Computed values

IrSr$_{2}$H$_{5}$ [I4mm, #107] | HSE06 | computed lowest direct bandgap 1.252 eV
AuRb$_{3}$C$_{4}$N$_{4}$ [R3c, #161] | r2SCAN | computed lowest direct bandgap 4.684 eV
B$_{4}$PAsSb$_{2}$ [R3m, #160], uniaxially strained by -1% along [11$\bar{2}$0] | DSH | computed lowest direct bandgap 1.994 eV
BiLiRb$_{2}$ [Cmcm, #63], (001) plane strained biaxially by +2% | r2SCAN+SOC | computed lowest direct bandgap 0.469 eV